Calculated properties

Task: estimate the r²SCAN on r²SCAN+rVV10 geometries result for an Ir atom (bonded to 6 O) of intact adsorbed Ir(acac)3 on bare Ir(111) surface (coverage 0.63 × 10¹⁴ cm⁻²).
Answer: Q_Bader of Ir (ground state) 1.51 e, Ir Bader charge (core-hole state, incl. hole charge) 1.41 e and Bader electrons gained by the adsorbate upon core-hole creation (overestimates the charge transfer) 0.87